Calculated properties

[time-dependent LDA] MgBeS4 in No. 14: energy of the dominant peak in the electron energy-loss spectrum from time-dependent DFT = 20.5 eV